Computed values

(10-10) surface of AlN with one F bonded to each surface Al and one H bonded to each surface N, recoil ejection of N from the surface, N knocked outward at 0° to the surface normal, starting 2.47 Å below the highest atom, 4 N-Al bonds to the substrate, 0.93 nm² supercell at 0 K by r2SCAN molecular dynamics (remark: not checked against measurements) => estimated asymptotic outward kinetic energy of N for an initial recoil energy of 20.99 eV 4.13 eV
bare, unpassivated (110) NiAl, surface Al atom (bonded to 6 Ni and 2 Al, and to Cl of the adsorbate; 0.1 Å above the adsorbate-free surface's top heavy atom; one of 4 alike) beside intact adsorbed NbCl5, coverage 1.08 × 10¹⁴ cm⁻² by r2SCAN ΔSCF on r2SCAN+rVV10 geometries (remark: its lab check passed, but had no case like this; its calibration, in a metal, may not carry over) => Al 2p3/2 BE (vs. EF, one-point calibration to experiment) 72.81 eV
Be-doped SiGe (F-43m, 6.25% of Ge sites substituted, 1.5×10²¹ cm⁻³), ordered alloy, periodically repeated neutral dopants, lattice constants fixed at the undoped r2SCAN values, no SOC by LAK on r2SCAN geometries (remark: not checked against measurements) => calculated band gap Eg of the undoped host 1.112 eV
polar orthorhombic Hf0.5Zr0.5O2 (space group 29) with cation-site Ba at 3.12% and compensating O vacancies on 1.56% of the O sublattice, (001) layer under equibiaxial strain of 0%, one Zr16Hf15BaO63 special quasi-random cell, domain-wall-free polarization reversal through the tetragonal phase by r2SCAN+rVV10 (remark: this method missed its lab check; the tetragonal structure is no minimum here, so the path may pass by others; real films switch at far lower fields) => intrinsic switching field from the maximum slope of the energy path, forward 12.6 MV/cm, intrinsic coercive field from the maximum slope of the switching path, backward 5.5 MV/cm
the aqueous reaction HCl + Zr(OH)3(OZrF2(OH)) → ZrF2Cl(OH) + Zr(OH)4, undissociated molecules at 1 mol/L in pure water, no explicit solvent by ωB97M-V/SMD//B3LYP-D4 (remark: checked against only a few measurements) => G(products) − G(reactants) at 25 °C -19.2 kJ/mol, Eel(products) − Eel(reactants) -1.1 kJ/mol
aqueous [Cd(C6H4O2)(OH)(H2O)]⁻, roughly tetrahedral, singlet, ligand bound by 2 phenolic O; ligand, in any protonation state: catecholate by B3LYP-D4/C-PCM with no outer waters => highest harmonic vibrational frequency 3811 1/cm
VSi2 (vanadium disilicide) (P6222, hexagonal), B(i) center by RPBE (remark: not checked against measurements) => defect formation energy relative to the lowest-energy B site at the Si-rich limit where a native defect becomes spontaneous 0.41 eV
uncoated beta-Ga2O3(010), ordered monolayer of the thiol C12H26S (R-SH → RS* + H*, R = dodecyl, H* on a surface anion), packing density 4.37 molecules/nm², 3 per supercell by BEEF-vdW on rev-vdW-DF2 geometries (remark: this kind of calculation missed its lab check; such changes were mostly too negative; includes a rearrangement of the surface) => work function change upon coating (vacuum level shift, no band bending) -2.08 eV